When N on O's site next to N on O's site in cubic Y2O3 (Ia-3) (charge +3, spin 1/2, about C1 symmetry, nucleus: Y with 4 O at 2.15 to 2.19 Å and 2 N at 2.42 Å, 2.42 Å from the atom with the most spin) is calculated with HSE06 (remark: the isotropic part lacks core polarization), the ⁸⁹Y hyperfine A-tensor eigenvalue of smallest magnitude is 0.07 MHz, the intermediate-magnitude principal component of A(⁸⁹Y) is 13.8 MHz and the yttrium-89 principal hyperfine coupling of greatest magnitude is 14.1 MHz.